| Crystal | Space group | Method | ΔEf [eV per atom] |
|---|---|---|---|
| zirconium tin selenide Zr2SnSe6 | P-31m, No. 162 | rev-vdW-DF2 | -0.97 |